First-principles data

Formula	Symmetry	Functional	Theoretical lowest direct bandgap [eV]	Theoretical E_gap with SO coupling [eV]
Al10Si2O19	Pm	HSE06 hybrid DFT	5.80	5.79